When tetragonal Hf2ZrPbO8 (I-4, #82) is calculated with r2SCAN (remark: doubtful: two programs disagree under PBEsol), the average distance from Zr to its 4 nearest neighbors is 2.074 angstrom and the average distance from Hf to its 4 nearest neighbors is 2.083 angstrom.